With r2SCAN, we obtain for the (100) surface of Pb15NiS32 in I4 (no spin) (remark: perhaps lowered by a distortion) an E_surf of 0.39 J m-2.